[r2SCAN+rVV10] free-standing (010) slab of polar orthorhombic (Pca21) Hf₀.₅Zr₀.₅O₂ with 6 cation layers, polar axis c, Hf and Zr in alternate planes, 2×1 cell, bare, doped with 1 Si for Hf per 53 Å² cell, dopants in the outermost cation layer (remark: not checked against measurements): solution energy with α-cristobalite consumed and monoclinic HfO₂ released = -0.261 eV per Si, doping-induced change in the vacuum level difference (dopant-side surface minus opposite surface) = -0.17 eV
[LDA on r2SCAN+rVV10 geometries] freestanding HfO₂ membrane with (111) faces and 6 cation layers, derived from the monoclinic P21/c polymorph, bare, 1 Si substituting Hf per 49 Å² of cell area, dopants placed mid-slab (remark: not checked against measurements): solution energy with α-cristobalite consumed and monoclinic HfO₂ released = 1.835 eV per Si, doping-induced change in vacuum-level offset (absolute value) = 0.26 eV